ωB97M-V without VV10//ωB97X-D3(BJ) predicts that gaseous SnH3(NCO) (name: trihydrido(isocyanato)tin) (remark: not checked against measurements) has a mean static electronic polarizability volume α′ of 8.91 Å3.
DD-PBE0 on HSE06 geometries predicts that a F interstitial in zincblende SiGe (an ordered alloy, charge 0, spin 1/2, about Cs symmetry, nucleus: Ge with 4 Si at 2.38 to 2.41 Å, 3.26 Å from the atom with the most spin) (remark: this charge is never the stable one) has a spin-up minus spin-down electron count in the atom's Voronoi cell of 0.017 electrons.